First-principles data

[DLPNO-CCSD(T)/CBS//B3LYP-D4 plus ωB97M-V/SMD solvation] oxidation of the Ge–Ge bond in the Ge model cluster GeH2(GeH3)-GeH3 by aqueous H2O2, 3 further explicit waters, etchant at 1 mol/L, one-step oxidation (remark: this method missed its lab check): free-energy barrier relative to infinitely separated reactants, 2 Ge-O bonds form, Ge-Ge breaks, O-O breaks, 25 °C = 188.0 kJ/mol
[ωB97M-V/C-PCM//B3LYP-D4] the aqueous oxidation of the Si-H bond of SiH(GeH3)2-H (a cluster model of SiGe) by H2O2 with HCl, 3 further explicit waters, etchant at 1 mol/L, its parts already together, one-step oxidation (remark: this method missed its lab check; probably too high, as this functional overestimates saddles with a long O-O bond): ΔG‡ relative to separated reactants for Si-O bond formation, H-O bond formation, Si-H bond breaking, O-O bond breaking and H transfer, 25 °C = 143.1 kJ/mol
[ωB97M-V/SMD//B3LYP-D4] Y(OH)2(H2O)–OY(OH)2(H2O) + H3O⁺(aq) (Y–O acid hydrolysis, Y2O3 cluster model), 3 further explicit waters, etchant at 1 mol/L, hydrolysis (remark: this method missed its lab check; includes the metal's uptake of water; the metal may hold too few waters; forms with a further bridge, which can be much lower, were left out): free energy change from the separate reactants to the Y-O bond-breaking transition state at 25 °C = -91.1 kJ/mol, G(product complex) − G(separated reactants) at 25 °C = -103.7 kJ/mol
[r2SCAN-D4/SMD//B3LYP-D4] oxidation of the Ge-Ge bond in the GeH(SiH3)2-GeH3 cluster (a model for SiGe) by CH3C(O)OOH in aqueous medium, 3 further explicit waters, etchant at 1 mol/L, one-step oxidation (remark: this method missed its lab check): Gibbs free energy of activation from the separated reactants, 2 × Ge–O formed, Ge–Ge and O–O broken, H transferred, T = 25 °C = 94.1 kJ/mol
[PBE0-D3(BJ)/SMD//B3LYP-D4] OH⁻-induced Ga–O cleavage of the anionic gallium silicate cluster model [Ga(OH)3-OSi(OH)3]⁻ in water, 3 further explicit waters, etchant at 1 mol/L, hydrolysis (remark: this method missed its lab check; continuum solvation is poor at so high a charge; includes the metal's uptake of water; the metal may hold too few waters; forms with a further bridge, which can be much lower, were left out): free energy change from the separate reactants to the Ga-O bond-breaking transition state at 25 °C = 31.7 kJ/mol
[ωB97M-V/SMD//B3LYP-D4] the aqueous oxidation of the Si-H bond of Si(SiH3)3-H (a cluster model of silicon) by H2O2 with HF, 3 further explicit waters, etchant at 1 mol/L, its parts already together, one-step oxidation (remark: this method missed its lab check): G(TS) − G(separated reactants) at 25 °C for the step that forms Si–O and H–O, breaks Si–H and O–O and transfers 4 H = 146.0 kJ/mol